When Rb₂NbI₆ (space group C2/m) is calculated with r2SCAN+rVV10, the electron band mass is 3.80 m_0.

We ran DFT (r2SCAN) on Hf₃Ru (space group Immm) and found that its real part of the dielectric function at 633 nm is 2.7 and its Im(ε) at 633 nm is 23.

When TaVPd4 (space group Pmmm) is calculated with DFT (r2SCAN), the shortest Pd–Pd bond length is 2.70 angstrom, the shortest V–Pd distance is 2.74 angstrom and the shortest Ta–Pd distance is 2.76 angstrom.

When NaCu2TeCl8 (space group P-1) is calculated with r2SCAN+U+rVV10, the shortest Cu–Cl distance is 2.23 angstrom, the shortest Te–Cl distance is 2.51 angstrom and the shortest Na–Cl distance is 2.72 angstrom.